a crystal of GaSb grown at anion share 0.55 and a temperature of 500 °C, with zinc doping of 10^17.6 per cm³ was studied in HSE (33% exact exchange) defect energies with PBEsol corrections in mass action, where its log₁₀ of the free-hole density n_h in cm⁻³ equals 17.59.